First-principles data

We ran HSE06+D3(BJ) on a (100)-oriented surface of Rb2SnO2 in P212121 (11.8 Å thick) and found that its valence band maximum below the vacuum level is 3.44 eV.
When C(N) (site 5 of 8) in In3Ga2Al3N8 in Pm (doped with 6.25% carbon) is calculated with r2SCAN, the largest atomic spin magnetic moment is 0.328 Bohr magnetons.
When Co4Ni3PtB4 in Amm2 is calculated with PBE (remark: doubtful: it includes the strain energy of another functional's geometry), the E_form is -0.22 eV atom⁻¹.
When Ti(Cr) (site 2 of 2) in CrMn2GaN in Pmm2 (doped with 25% titanium) is calculated with LDA, the cell length a is 3.696 Å, the lattice parameter b is 3.717 Å, the c-axis lattice parameter is 7.563 Å, the mean dopant–neighbour distance over the 2 closest atoms is 1.989 Å and the relative variation of the volume per atom is 1.771 %.